r²SCAN+rVV10 run on one H2 molecule on free-standing graphene with a divacancy whose 4 rim atoms are replaced by N (remark: r2SCAN+rVV10 missed its lab check on the few such cases measured; one such state, which may not be the lowest) finished: energy relative to the free gas (dissociated and chemisorbed) = -3.17 eV
HSE06-D3(BJ) on r²SCAN+rVV10 geometries run on one NH3 molecule on free-standing monolayer h-BN with a triangular nine-atom hole (six B and three N) whose 9 rim atoms each carry one H (remark: r2SCAN+rVV10 missed its lab check on the few such cases measured; partly strain, at r2SCAN+rVV10's lattice constant; only a gas that has settled in a well meets a barrier) finished: ΔE_TS for permeation (vs. free gas) = -0.184 eV